{"formula": "C at an interstitial site of the asymmetric (1 -5 5)/(-7 -1 1) grain boundary (Σ17, 61.9°) in fluorite CoSi2", "case": "site ranked 1 of 107 from the most stable by a learned potential, 0.99 solute atoms per nm²", "xc": "r2SCAN", "remark": "not checked against measurements; may depend on the cell's size", "segregation energy ΔE_seg from the energetically preferred site in bulk CoSi2 (negative = attractive) [eV]": -0.69}
{"formula": "a-SiOCN containing 11 at.% H (Si40O40N18C10H14 cell)", "case": "reaction Si-N + CH3OH → Si-OCH3 + H-N of one molecule with one Si-N bond, at one 1.72 Å bond picked for a low transition state, with the attacked Si bonded to 1 O and 3 N, and the leaving N to 1 H and 2 Si at angles of 116° and 116° to the bond", "xc": "rev-vdW-DF2 on r²SCAN+rVV10 geometries", "remark": "the same calculation in r2SCAN+rVV10 missed its lab check on reaction energies; the glass is a bond-switching model; the attacked bond doesn't fully break", "net reaction energy E_rxn (reference: molecule in vacuum and empty glass matrix, negative values favorable) [eV]": -0.65}
{"formula": "Ti2N", "sg": "P42/mnm, tetragonal", "case": "hafnium diffusion via vacancies, on Ti's site, paired with a vacancy of Ti", "xc": "PBEsol on r²SCAN geometries", "remark": "the same calculation in r2SCAN missed its lab check", "activation energy for diffusion with a frozen-in vacancy concentration [eV]": 2.23}
{"formula": "wurtzite GaN", "sg": "P63mc, hexagonal", "case": "F_N-P_N complex, charge +1, spin 1/2, about C1 symmetry, nucleus: Ga with 4 N at 1.94 to 1.95 Å, 3.14 Å from the atom with the most spin", "xc": "HSE06", "remark": "this charge is never the stable one; the isotropic part lacks core polarization", "gallium-69 hyperfine parameter along the principal axis of weakest coupling [MHz]": 45.8, "intermediate-magnitude principal value of the ⁶⁹Ga hyperfine tensor [MHz]": 46.4, "principal value of A(⁶⁹Ga) with the greatest magnitude [MHz]": 55.6}